Calculated properties

The reaction O-ZrCl3* + H → O-ZrCl2* + HCl (ligand's removal by a hydrogen atom; following O-H* + ZrCl4 → O-ZrCl3* + HCl; the grafted Zr is bonded to one O and one OH of the surface) on SiO2(101) (α-cristobalite, 4.9 single silanols/nm²) (1.63 nm² cell) was studied in RPBE//r2SCAN+rVV10 (remark: not checked against measurements), where its energy of the separated products relative to the separated reactants equals 0.09 eV, its energy of reaction with all products still adsorbed, relative to the isolated reactants equals -0.08 eV and its desorption energy of the gas-phase product equals 0.18 eV.
Within r2SCAN+rVV10//rev-vdW-DF2, the step in which adsorbed CHCHCHCHC and adsorbed O react to give adsorbed CCHCHCHC and adsorbed OH on Ru(10-11) (remark: not checked against measurements) is found to have a Δ_rE for separately adsorbed species of 0.25 eV.